formula & symmetry & case & method & remark & result \\
\hline
GaAs & - & arsenic-site oxygen neighboring arsenic on the gallium site (OAs–AsGa), charge +1, atom: As with 3 As at 2.48 Å and 1 O at 3.11 Å, part of the defect & HSE06 ΔSCF on r2SCAN geometries & such values missed their lab check; one k-point can split like atoms by about 0.3 eV & As 3d core-level shift relative to the perfect crystal 1.29 eV \\
a-InGaZnO4 obtained at a quenching rate of 270 K ps⁻¹ & - & O atom (bonded to 2 Ga and 2 Zn; to 2 Ga and 1 Zn without the defect; 2.56 Å from the defect) at an O vacancy holding one H (charge -1; as H on metal; the missing O was bonded to 1 In and 2 Ga; nearest metals Ga at 1.7 Å, Ga at 1.8 Å, In at 2.5 Å, Ga at 3.4 Å and Zn at 3.4 Å) & DFT (r2SCAN) & not checked against measurements; a learned potential made the glass; metals trap two of the electrons, and in HSE06 such forms are almost never as stable as charge +1; includes a lasting rearrangement of the glass; without the cell's charged background, about 0.2 eV higher per unit of positive charge; with the core hole its sign may differ & initial-state contribution to the O 1s binding energy shift from the average over O atoms in the defect-free film -0.18 eV; defect-induced initial-state shift in the O 1s binding energy of the same atom 0.23 eV \\
aluminum-doped HfO2, monoclinic P21/c polymorph, 18.8% cation-site substitution, 4.69% of O sites vacant as compensation & - & stress-free, one quasi-random Hf26Al6O61 cell & DFT (LDA) & - & orientationally averaged static dielectric constant, clamped cell 16.3; ε_min^S (static, smallest principal value) 14.5; intermediate principal value of the clamped static dielectric tensor 16.7; largest principal low-frequency dielectric constant, clamped (fixed strain) 17.8 \\
gas-phase protolysis RuCp2 + HCOOH → Ru(HCOO)Cp + CpH & - & - & ωB97X-D3(BJ) & - & singlet TS entropy relative to isolated reactants (T = 298 K, p = 1 bar) -142.8 J/(mol K); change in zero-point energy on going from the free reactants to the singlet transition state -4.3 kJ/mol \\
a shorted capacitor of tetragonal (P42/nmc) Hf0.5Zr0.5O2 (100) between Mo(110) electrodes & - & 8 cation planes thick, ordered alloy, clamped to the polar phase's lattice, pseudocubic indices, fourfold axis in the plane along the polar phase's long axis, bcc Mo strained to fit the film, abrupt single-domain model & LDA on r2SCAN+rVV10 geometries & the same calculation in HSE06 missed its lab check & average electron Schottky barrier of the top and bottom interfaces 0.88 eV; hole barrier height averaged over both interfaces 3.28 eV \\
oxidation of the Ge–Si bond in the SiGe cluster model GeH2(SiH3)-SiH3 by HO2⁻ in water & - & no further explicit waters, etchant at 1 mol/L, multistep oxidation & ωB97M-V/C-PCM//B3LYP-D4 & this method missed its lab check; with so few waters the separated reactants lie too high, so the etchant seems too reactive & relative Gibbs energy of the pre-reactive complex (25 °C, separated reactants as zero) 29.6 kJ/mol; ΔG_TS1 relative to the sum of the isolated reactants (Si–O bond making, T = 25 °C) 25.1 kJ/mol; free energy of the intermediate before bond cleavage with respect to the isolated reactants at 25 °C -49.9 kJ/mol; Gibbs energy of the second transition state relative to the separated reactants (Ge-O forms, Ge-Si breaks and O-O breaks, 25 °C) -17.0 kJ/mol; ΔG of the product complex vs. separated reactants (25 °C) -444.9 kJ/mol \\
the gas-phase dissociative ionization e⁻ + CH2FI → CHFI⁺ + H + 2 e⁻ & - & - & CCSD(T)//ωB97X-D3(BJ) & - & thermochemical threshold at 0 K 12.26 eV \\
amorphous Ga-Zn oxide (Ga:Zn = 2:1) & - & Zn atom (neighbours O at 1.92, 1.96, 1.97 and 1.99 Å; H at 1.77 Å; nearest metal Ga at 2.91 Å; 1.77 Å from the defect) at an O vacancy holding two H (charge +1; as two H on metals; the missing O was bonded to 2 Ga and 2 Zn; nearest metals Ga at 2.2 Å, Zn at 2.4 Å, Ga at 2.4 Å, Zn at 2.6 Å and Ga at 3.6 Å) & HSE06 on r2SCAN geometries & a learned potential made the glass; this form is never the stable one in HSE06 & local s spin magnetization inside the PAW sphere -0.008 electrons; p-electron spin moment of the atom within its PAW sphere 0.004 electrons; d-orbital spin population in the atom's PAW sphere 0.060 electrons \\
BH2OH_ads on ruthenium (0001) & - & - & RPBE//rev-vdW-DF2 & the same calculation in rev-vdW-DF2 missed its lab check on binding energies & harmonic Gibbs free energy of adsorption at 10 Pa and 200 °C -0.12 eV; harmonic Gibbs free energy of adsorption at 10 Pa and 300 °C 0.14 eV; harmonic Gibbs free energy of adsorption at 10 Pa and 400 °C 0.40 eV \\
Al replacing Ga, with added F, close to the interface of the a-SiO2/a-InGaZnO4 heterostructure, model no. 2 & - & 6.4 Å into the amorphous InGaZnO4 from interface 1 & TASK & one site in one model; one charge is only metastable; includes a wider rearrangement of the stack; an unsure charge correction; its depth differs with its charge; the same calculation in HSE06 missed its lab check & Et − Ev (+3/+2), a-InGaZnO4 -1.08 eV \\
RuAl & Pm-3m & step along [011] on the Al-ended (100) surface, unreconstructed, one layer high, from the vicinal (6 -1 1) surface with terraces 12.6 Å wide, third lowest-energy edge termination in PBEsol at midway chemical potentials, whose least coordinated atom is Al with 7 neighbours, with 1 fewer Al atom per period than the crystal and its terraces would have, for the Al atom with 7 neighbours within 3.09 Å & DFT (PBEsol) & - & z − z_bulk (z along the outward normal of the vicinal surface) -0.14 Å; mean signed deviation of bond lengths from their bulk values -3.1 % \\
the gas-phase reaction PbF2 → PbF + F & - & - & a collision-limit estimate on r2SCAN-D4//PBE0-D3(BJ) & not checked against measurements; spin-orbit coupling is treated only roughly & maximum possible log10 k∞ at 200 °C, k∞ in s⁻¹ -31.9; maximum possible log10 k∞ at 300 °C, k∞ in s⁻¹ -23.6; maximum possible log10 k∞ at 400 °C, k∞ in s⁻¹ -17.7 \\
an extra Ru atom in amorphous HfAl2O5 & - & Fermi level at mid-gap & HSE06 on r2SCAN geometries & not checked against measurements; a learned potential made the glass & minimum-energy charge state q 2 e \\
reaction Ni(CO)4* → Ni(CO)3* + CO* on Al/Ni-terminated NiAl(110) precovered with 3.2 CH3 per nm² & - & 0.94 nm² cell & harmonic transition-state theory on optB88-vdW//rev-vdW-DF2 & the same calculation in rev-vdW-DF2 missed its lab check on clean surfaces' barriers; it may split as it lands; may be too fast, as any rise to the separated fragments isn't counted & log₁₀ of the forward rate constant kf (s⁻¹) at 200 °C 11.9; log₁₀ of the forward rate constant kf (s⁻¹) at 300 °C 12.0; log₁₀ of the forward rate constant kf (s⁻¹) at 400 °C 12.1 \\
amorphous In-Zn oxide (In:Zn = 1:5) & - & In atom (bonded to 6 O at 2.14 to 2.47 Å), defect-free, quenched sample 1 & DFT (r2SCAN) & such values missed their lab check, which had only other elements; a learned potential made the glass & ¹¹⁵In NQCC (C_Q) 178 MHz; EFG asymmetry parameter η 0.64 \\
wet-etch step in which HBr in water breaks the Ge-S bond of the GeS2 cluster model GeH2(OH)-SGeH3 & - & 3 further explicit waters, etchant at 1 mol/L, its parts already together, direct path with no adduct & ωB97M-V/SMD//B3LYP-D4 & this method missed its lab check & relative electronic energy of the pre-reactive complex (separated reactants set to zero) -43.4 kJ/mol; electronic energy of the transition state relative to the separated reactants (Ge-Br forms, Ge-S breaks and H transfer) 34.2 kJ/mol; product complex (PC) electronic energy relative to infinitely separated reactants -12.9 kJ/mol \\
monoclinic ZrO2 & - & nitrogen interstitial defect (N(i)), charge -2, spin 1/2, about C1 symmetry, nucleus: Zr with 7 O at 2.10 to 2.44 Å and 1 N at 2.17 Å, 2.17 Å from the atom with the most spin & r2SCAN on HSE06 geometries & this charge is never the stable one; the isotropic part is numerically unsure by about 3 MHz; the isotropic part lacks core polarization; in a test radical the isotropic part was over 25% off the all-electron value & isotropic component of the ⁹¹Zr hyperfine tensor 8.54 MHz \\
Ta & Im-3m & Mn on Ta's site at the top of the slip by 1/2[1-11] on (110) & DFT (r2SCAN) & - & μ(Mn) at the nearest site to the fault plane 3.11 μ_B; m_Mn away from the fault (bulk-like site) 3.14 μ_B \\
gas-phase dissociation SiH2(vinyl)⁻ → SiH(vinyl)⁻ + H & - & - & ωB97M-V//ωB97X-D3(BJ) & not checked against measurements & ΔE of dissociation at 0 K 3.18 eV \\
CoAl & Pm-3m & O at a vacancy trap on the Al sublattice, O next to 1 Co and 4 Al, one Co atom moved from its own site to a site of Al, including the vacancy's formation, O taken from O2 gas, removed Al referred to the pure element & r2SCAN+rVV10 on rescaled r2SCAN geometries & not checked against measurements; run without spin, though r2SCAN would give the crystal moments; run without spin, though it lies lower with spin & solution energy E_sol excluding zero-point energy 1.40 eV; impurity solution energy after r2SCAN zero-point correction 1.43 eV \\
isolated Si⁰–Ta⁰ atom pair & - & lowest electronic state found, relative to the separate atoms & scalar-relativistic LDA & not checked against measurements & interaction energy at a separation of 0.25 Å 9568.0 eV; interaction energy at a separation of 0.3 Å 6067.8 eV; interaction energy at a separation of 0.35 Å 4050.2 eV; interaction energy at a separation of 0.4 Å 2813.7 eV; interaction energy at a separation of 0.45 Å 2003.1 eV; interaction energy at a separation of 0.5 Å 1445.7 eV \\
BN(C(CH3)(NCH3))(CH3)* + H* formation from BHN(C(CH3)(NCH3))(CH3)* on a (111)-oriented Ir surface & - & - & harmonic transition-state theory on RPBE//rev-vdW-DF2 & - & log₁₀ of the forward rate constant kf (s⁻¹) at 200 °C 13.0; log₁₀ of the forward rate constant kf (s⁻¹) at 300 °C 13.1; log₁₀ of the forward rate constant kf (s⁻¹) at 400 °C 13.1; log10(k_rev/s⁻¹) at 300 °C, per site at unit coverages 2.1 \\
reaction N(CH3)2* → CH3NCH2* + H* on Si-terminated ZrSi2(021) (axes c < a < b) & - & - & harmonic transition-state theory on r2SCAN+rVV10//rev-vdW-DF2 & the same calculation in rev-vdW-DF2 missed its lab check on barriers & log₁₀ of the forward rate constant kf (s⁻¹) at 200 °C 0.0; log₁₀ of the forward rate constant kf (s⁻¹) at 300 °C 2.3; log₁₀ of the forward rate constant kf (s⁻¹) at 400 °C 3.9; log10(k_rev/s⁻¹) at 300 °C, per site at unit coverages 3.4 \\
[CoCl2(OH)(H2O)2]⁻ in aqueous solution & - & trigonal bipyramidal, quartet & ωB97M-V/SMD//B3LYP-D4 with no outer waters & - & ε_HOMO -9.174 eV; lowest unoccupied MO energy (orbital may be spatially diffuse) 0.701 eV; continuum solvation energy -279.8 kJ/mol; magnitude of the dipole moment with the center of mass as origin 2.23 D \\